| formula | symmetry | case | method | remark | surface energy [J/m²] |
|---|---|---|---|---|---|
| intermetallic Ru3Be (20-21) | No. 194 | - | r2SCAN | - | 2.5 |
| silver tantalum telluride Ag3TaTe4 | No. 6 | (201) slab | r2SCAN | perhaps lowered by a distortion | 0.1 |
| RbTaTeO6 (100) | No. 74 | - | r2SCAN | may be polar | 1.2 |
| Pb5HfSi4O15 (10-1) | No. 1 | - | r2SCAN | may be polar | 0.6 |
| intermetallic WGa4 (321) | No. 229 | - | r2SCAN | - | 1.6 |
| Mg27Cd8SiTe36 | P-4m2 | (111) surface | r2SCAN | perhaps lowered by a distortion | 0.5 |
| orthorhombic calcium zirconium oxide (110) | No. 62 | - | r2SCAN | - | 1.4 |
| Zr2CuN | P63/mmc | (11-20) surface | r2SCAN | - | 1.5 |
| Ag4In4(TeO4)(SO4)7 (001) | No. 8 | - | r2SCAN | may be polar | 0.6 |
| thallium barium tantalum oxide TlBa2Ta3O10 | No. 123 | (001) slab | r²SCAN+rVV10 | may be polar | 1.3 |
| intermetallic Ti6Ru6OsAl (10-11) | No. 166 | - | r2SCAN | - | 3.0 |
| Mg5TeSe3S (11-20) | No. 156 | - | r2SCAN | - | 0.7 |
| NaSc7HfTiN10 | R3m | (0001) surface | LDA | - | 1.2 |
| barium strontium vanadium oxide Ba6Sr4V6O25 | No. 1 | (1-10) slab | r2SCAN | - | 0.7 |
| calcium lead bismuth telluride Ca3Pb3Bi6Te16 | No. 166 | (0001) slab | r2SCAN | - | 0.1 |
| intermetallic VFePt2 (103) | No. 123 | - | r2SCAN | - | 2.2 |
| scandium nickel silicide ScNi4Si | No. 65 | (221) slab, NSP calculation | PBEsol | - | 2.3 |
| iron nickel gallium germanide FeNi24Ga4Ge3 | No. 221 | (111) slab | r2SCAN | - | 1.9 |
| double perovskite LiLa2TaO6 (10-2) | - | - | r2SCAN | - | 1.0 |
| intermetallic K2Hg (10-10) | No. 194 | - | r²SCAN+rVV10 | - | 0.1 |
| Cu14In6Ga7IrO28 (11-20) | No. 147 | - | r2SCAN | - | 0.8 |
| In14AlSb3As12 (315) | No. 1 | - | r2SCAN | - | 0.6 |
| WMoCo2B2 | Pmn21 | (120) surface, no spin | r2SCAN | - | 3.3 |
| Heusler Co2NbGa (331) | - | - | r2SCAN | - | 2.6 |